Calculated properties

| crystal | space group | method | S-wave velocity of the polycrystalline material [km s⁻¹] | θ$_{D}$ from elastic constants [K] |
|---|---|---|---|---|
| Y2Sc2InN5 | Immm | DFT-PBEsol | 4.571 | 644.8 |